We ran DFT (r2SCAN) on CsLiTeCl6 (P312) and found that its Hill shear modulus is 5.09 GPa, its Hill Young's modulus E_H is 13.66 GPa, its C11 is 24.45 GPa, its C12 is 10.80 GPa, its C13 is 9.99 GPa and its C33 is 20.73 GPa.